{"compound": "hexagonal Pt2B", "space_group": "P63/mmc", "method": "r2SCAN, from the optical spectrum", "free-carrier plasma energy [eV]": 5.96}
{"compound": "L12 MnZn3", "space_group": "Pm-3m", "method": "r2SCAN, from the optical spectrum", "free-carrier plasma energy [eV]": 4.49}
{"compound": "rhombohedral Ti4MoC5", "space_group": "R-3m", "method": "r2SCAN, from the optical spectrum", "free-carrier plasma energy [eV]": 3.73}
{"compound": "orthorhombic Ca2Hg", "space_group": "Pnma", "method": "r2SCAN, from the optical spectrum", "free-carrier plasma energy [eV]": 2.91}
{"compound": "hexagonal Ba2Sr3Zn7", "space_group": "P-62m", "method": "r2SCAN, from the optical spectrum", "free-carrier plasma energy [eV]": 2.59}
{"compound": "trigonal Mg6Ti2SiC", "space_group": "P3m1", "method": "r2SCAN, from the optical spectrum", "free-carrier plasma energy [eV]": 3.32}
{"compound": "cubic Pd2InAl", "space_group": "Fm-3m", "system": "wavelength: 633, thickness: 10", "method": "PBEsol, from the optical spectrum", "free-carrier plasma energy [eV]": 8.05}
{"compound": "rhombohedral LiMg2In2", "space_group": "R-3m", "method": "r2SCAN+rVV10, from the optical spectrum", "free-carrier plasma energy [eV]": 7.17}
{"compound": "rhombohedral Ca2MgN", "space_group": "R-3m", "method": "r2SCAN+rVV10, from the optical spectrum", "free-carrier plasma energy [eV]": 4.71}
{"compound": "hexagonal Nb3AlB5", "space_group": "P-62m", "system": "wavelength: 633, thickness: 10", "method": "r2SCAN, from the optical spectrum", "free-carrier plasma energy [eV]": 5.28}
{"compound": "trigonal Y3Pd2Pt4In3", "space_group": "P-3m1", "system": "wavelength: 633, thickness: 10", "method": "PBEsol, from the optical spectrum", "free-carrier plasma energy [eV]": 5.00}
{"compound": "cubic Zr3ZnC", "space_group": "Pm-3m", "system": "wavelength: 633, thickness: 10", "method": "PBEsol, from the optical spectrum", "free-carrier plasma energy [eV]": 3.83}
{"compound": "Sr5Cu6ThO12", "space_group": "C2/m", "method": "r2SCAN+rVV10, from the optical spectrum", "free-carrier plasma energy [eV]": 3.70}
{"compound": "SrSb4", "space_group": "Im-3m", "method": "r2SCAN+rVV10, from the optical spectrum", "free-carrier plasma energy [eV]": 6.79}
{"compound": "tetragonal Li2ZnIn2", "space_group": "P4/m", "method": "r2SCAN, from the optical spectrum", "free-carrier plasma energy [eV]": 7.26}
{"compound": "YTeSe", "space_group": "Cmcm", "method": "r2SCAN+rVV10, from the optical spectrum", "free-carrier plasma energy [eV]": 4.06}